α-cristobalite SiO2(101) surface with 4.9 single silanols/nm², etch step (*NH)SiF3 + HF(g) → *NH2 + SiF4(g) (HF breaking the last Si-N back bond), 1.63 nm² cell by r2SCAN+rVV10 (remark: not checked against measurements; the reference surface relaxed to a lower form) -> adsorption energy before reaction (negative if bound) -0.65 eV, reaction energy (from the separated reactants to the separated products) -0.40 eV, reaction energy (from the separated reactants to the separated products, at the best site found) -0.55 eV, reaction energy (from the separated reactants to the adsorbed products, before desorption) -0.78 eV, desorption energy of the gaseous product 0.38 eV